{"compound": "Nb2Cr3Co", "space_group": "R-3m", "system": "Fe substituting for Co, 1 in 4", "method": "r2SCAN+rVV10", "remark": "doubtful: the cells may be in different spin or electronic states, so their differences needn't come from the stated change", "substitution energy [eV]": -0.88}
{"compound": "rhombohedral perovskite lanthanum aluminate", "system": "tantalum substitutional on aluminum, 1 out of 8", "method": "WC", "remark": "doubtful: it includes the strain energy of another functional's geometry", "substitution energy [eV]": 4.33}
{"compound": "Zn5SSe3Te", "space_group": "R3m", "system": "chlorine substitutional on sulfur, 1 out of 4", "method": "PET-OMat-S (machine-learned potential)", "substitution energy [eV]": 0.34}
{"compound": "Mg3RhPt2", "space_group": "P-3m1", "system": "cadmium substitutional on magnesium (next to 4 Pt and 4 Rh), 1 out of 24", "method": "PET-OMat-S (machine-learned potential)", "substitution energy [eV]": 1.03}
{"compound": "wurtzite ZnTe", "space_group": "P63mc", "system": "Bi substituting for Zn, 1 in 18", "method": "r2SCAN+rVV10", "substitution energy [eV]": 2.78}
{"compound": "coesite (silica)", "space_group": "C2/c", "system": "selenium substitutional on silicon (site 2 of 2), 1 out of 8", "method": "vdW-DF2", "remark": "doubtful: it includes the strain energy of another functional's geometry", "substitution energy [eV]": 8.79}
{"compound": "HfZr4MoN6", "space_group": "P3m1", "system": "tantalum substitutional on zirconium (site 1 of 4), 1 out of 16", "method": "r²SCAN", "substitution energy [eV]": 1.09}
{"compound": "Ti3AuC", "space_group": "Pm-3m", "system": "silicon substitutional on carbon, 1 out of 8", "method": "MACE-MPA-0 (machine-learned potential)", "substitution energy [eV]": 3.25}